Computed values

crystal	system	functional	remark	most-stable-site segregation energy, bulk Al3Sc same-site reference, negative when bound [eV]
Cu substituting for Al at the Σ5 (310)[001] symmetric tilt grain boundary in L12 Al3Sc	solute coverage 0.95 atoms/nm²	RPBE	not checked against measurements	-0.56